Calculated properties

compound, system, theory, remark, result
Ga(CH₃)₂F + HF → Ga(CH₃)F₂ + CH₄ (gas-phase protonolysis), -, PBE0-D3(BJ)//ωB97X-D3(BJ), the same calculation in ωB97M-V missed its lab check on activation energies, "activation enthalpy at 298 K (from separated reactants, singlet path) 20.5 kJ/mol"
gas-phase ligand exchange between Sn(CH₃)₄ and AlCl₃ to form Sn(CH₃)₃Cl and Al(CH₃)Cl₂, -, PW6B95-D3(BJ)//ωB97X-D3(BJ), not checked against measurements; the saddle lies below the separated products, "activation enthalpy at 298 K (from separated reactants, singlet path) -9.6 kJ/mol"
gas-phase reaction CF2C(OH)CHC(CF3)OH → CF2CCHC(CF3)O + H2O, -, PBE0-D3(BJ), the same calculation in ωB97M-V missed its lab check on main-group barriers, activation enthalpy at 298 K (one step) 185.2 kJ/mol; activation entropy at 298 K and 1 bar (one step) 5 J/(mol K)
gas-phase ligand exchange between TaH₂Cl₃ and SiH₄ to form TaH₃Cl₂ and SiH₃Cl, -, PW6B95-D3(BJ)//ωB97X-D3(BJ), not checked against measurements, "activation enthalpy at 298 K (from separated reactants, singlet path) 72.7 kJ/mol"
the gas-phase ligand exchange AlH(CH3)2 + BBr3 → AlH(CH3)Br + BBr2CH3, -, PBE0-D3(BJ)//ωB97X-D3(BJ), not checked against measurements, "activation enthalpy at 298 K (from separated reactants, singlet path) -3.1 kJ/mol"
the gas-phase ligand exchange SiH2I2 + Al(CH3)2Cl → SiHClI2 + AlH(CH3)2, -, r2SCAN-D4//ωB97X-D3(BJ), not checked against measurements; the saddle lies below the separated products, "activation enthalpy at 298 K (from separated reactants, singlet path) 66.5 kJ/mol"
Sn(CH₃)₄ + PH₃ → Sn(CH₃)₃(PH₂) + CH₄ (gas-phase protonolysis), -, ωB97M-V//ωB97X-D3(BJ), this method missed its lab check on activation energies, "activation enthalpy at 298 K (from separated reactants, singlet path) 232.0 kJ/mol"
gas-phase protolysis Al(CH₃CH(CH₃)O)(CH₃)₂ + CH₃SH → Al(CH₃CH(CH₃)O)(CH₃S)(CH₃) + CH₄, -, ωB97M-V//ωB97X-D3(BJ), this method missed its lab check on activation energies, "activation enthalpy at 298 K (from separated reactants, singlet path) 28.6 kJ/mol"
gas-phase addition reaction of MoO₂Cl₂ with GeH₄ giving Mo(GeH₃O)(OH)Cl₂, -, PBE0-D3(BJ)//ωB97X-D3(BJ), not checked against measurements, "activation enthalpy at 298 K (from separated reactants, singlet path) 149.6 kJ/mol"
the gas-phase protolysis Ti(N(CH3)2)2Cl2 + N2H4 → Ti(N(CH3)2)(NH2NH)Cl2 + HN(CH3)2, -, PBE0-D3(BJ)//ωB97X-D3(BJ), the same calculation in ωB97M-V missed its lab check on activation energies, "activation enthalpy at 298 K (from separated reactants, singlet path) 15.2 kJ/mol"
gas-phase silylation MoCp2Cl2 + SiH4 → Mo(SiH3)CpCl2 + CpH, -, r2SCAN-D4//ωB97X-D3(BJ), not checked against measurements, "activation enthalpy at 298 K (from separated reactants, triplet path) 161.1 kJ/mol"
WCl₆ + PH₃ → W(PH₂)Cl₅ + HCl (gas-phase protonolysis), -, ωB97M-V//ωB97X-D3(BJ), this method missed its lab check on activation energies, "activation enthalpy at 298 K (from separated reactants, singlet path) 114.4 kJ/mol"
the gas-phase silylation HfI4 + SiHCl3 → Hf(SiCl3)I3 + HI, -, r2SCAN-D4//ωB97X-D3(BJ), not checked against measurements, "activation enthalpy at 298 K (from separated reactants, singlet path) 179.1 kJ/mol"
gas-phase reaction MoH2Cp2 + C6H5OH → MoH2(OC6H5)Cp + CpH, "second reactant: a molecular model of a phenolic hydroxyl; surface modeled: an oxidised carbon mask, or a resist", PW6B95-D3(BJ)//ωB97X-D3(BJ), "not checked against measurements; part of the path wasn't followed, so the barrier may be higher", "activation enthalpy at 298 K (from separated reactants, singlet path) 167.0 kJ/mol"
bimolecular oxidative-addition reaction between Pt(CH₃)₂(CO)(g) and N₂H₄(g) producing Pt(CH₃)₂(NH₂)₂(CO)(g), -, r2SCAN-D4//ωB97X-D3(BJ), the same calculation in ωB97M-V missed its lab check on activation energies; spin-contaminated, "activation enthalpy at 298 K (from separated reactants, singlet path) 96.5 kJ/mol"
the gas-phase protolysis Ta(CH3)3Cl2 + CH3C(O)OH → Ta(CH3C(O)O)(CH3)3Cl + HCl, -, PBE0-D3(BJ)//ωB97X-D3(BJ), the same calculation in ωB97M-V missed its lab check on activation energies; the saddle lies below the separated products, "activation enthalpy at 298 K (from separated reactants, singlet path) -6.4 kJ/mol"